Simulation summary

MnPtIrO<sub>6</sub> (No. 163) | r2SCAN+U | absolute value of the nuclear quadrupole coupling constant of iridium 265 MHz | frequency of the uppermost Ir NQR line 132 MHz